When trigonal CaYIO6 in P-31c is calculated with r2SCAN+U, scaled to measurement, the r2SCAN+U-derived photon energy of Mn(II) emission is 2.33 eV.